Calculated properties

Zn5Mg2Se7 in R3m by r2SCAN => mean electron effective mass 0.15 electron masses
RbNaMg2P2 in P4mm by LDA => mean electron effective mass 0.18 electron masses
ZnCd2SeTeS in Cc by PBEsol => mean electron effective mass 0.09 electron masses
Al4InPAs4 in Cm by PBEsol (remark: doubtful) => mean electron effective mass 0.33 electron masses
Na2LiInBr6 in R3 by r2SCAN+D3(BJ)-ATM => mean electron effective mass 0.73 electron masses
HfSnK2Te3Se in Pm by mBJ (remark: doubtful) => mean electron effective mass 0.67 electron masses
KFe2IO6 in R3 by HISS (remark: doubtful) => mean electron effective mass 6.82 electron masses
Cd4HgSTe4 in R3m by r2SCAN+D3(BJ) => mean electron effective mass 0.06 electron masses